At the r²SCAN + dilute-defect thermodynamics level, aluminum on the ruthenium site in Ru₂Al₃ in I4/mmm (remark: not checked against measurements) shows a low-T effective defect formation energy, E_f^eff, for the on-stoichiometry crystal of 1.78 eV.
At the RPBE + dilute-defect thermodynamics level, an aluminum monovacancy in Al₃Ni in Pnma (Al site, Wyckoff 4c) (remark: not checked against measurements) shows a low-T effective defect formation energy, E_f^eff, for the on-stoichiometry crystal of 1.35 eV.
At the PBEsol + dilute-defect thermodynamics level, an aluminum interstitial in Al₃Ta in I4/mmm (D0_22 structure) (remark: not checked against measurements; a host atom left its site as it relaxed; may not be converged with the cell's size) shows a low-T effective defect formation energy, E_f^eff, for the on-stoichiometry crystal of 4.06 eV.
At the r²SCAN + dilute-defect thermodynamics level, interstitial Ta in Ta2Si in I4/mcm (having pushed one Si off its site) (remark: not checked against measurements) shows a low-T effective defect formation energy, E_f^eff, for the on-stoichiometry crystal of 7.75 eV.
At the PBEsol + dilute-defect thermodynamics level, aluminum on the calcium site in Al₄Ca in I4/mmm (remark: not checked against measurements) shows a low-T effective defect formation energy, E_f^eff, for the on-stoichiometry crystal of 0.43 eV.
At the r²SCAN + dilute-defect thermodynamics level, an aluminum monovacancy in AuAl in P2₁/m (the 2e Al site whose nearest neighbor is Au at 2.59 Å, cell with β = 92°) (remark: not checked against measurements) shows a low-T effective defect formation energy, E_f^eff, for the on-stoichiometry crystal of 0.75 eV.
According to RPBE + dilute-defect thermodynamics, Rh on Si's site in RhSi in P213 (remark: not checked against measurements) has a low-T effective defect formation energy, E_f^eff, for the on-stoichiometry crystal of 1.98 eV.
At the PBEsol + dilute-defect thermodynamics level, Al on Sc's site in ScAl in Pm-3m (remark: not checked against measurements) shows a low-T effective defect formation energy, E_f^eff, for the on-stoichiometry crystal of 1.15 eV.
At the PBEsol + dilute-defect thermodynamics level, a molybdenum interstitial in Al₅Mo in R-3c (remark: not checked against measurements; a host atom left its site as it relaxed; may depend on the cell's size) shows a low-T effective defect formation energy, E_f^eff, for the on-stoichiometry crystal of 6.20 eV.
According to r²SCAN + dilute-defect thermodynamics, interstitial Al in RhAl in Pm-3m (remark: not checked against measurements; a host atom left its site as it relaxed; may not be converged with the cell's size) has a low-T effective defect formation energy, E_f^eff, for the on-stoichiometry crystal of 8.21 eV.
According to RPBE + dilute-defect thermodynamics, Ni vacancy in Ni5Al3 in Cmmm (the 4h Ni site, with the a axis shorter than b) (remark: not checked against measurements) has a low-T effective defect formation energy, E_f^eff, for the on-stoichiometry crystal of 0.97 eV.
According to RPBE + dilute-defect thermodynamics, an aluminum interstitial in Zr₃Al in Pm-3m (remark: not checked against measurements; a host atom left its site as it relaxed) has a low-T effective defect formation energy, E_f^eff, for the on-stoichiometry crystal of 3.71 eV.